{"formula": "InSb deformed to −0.3% strain", "xc": "HSE with spin-orbit coupling, exact exchange interpolated by composition", "height of the lowest X or L valley [eV]": 0.687}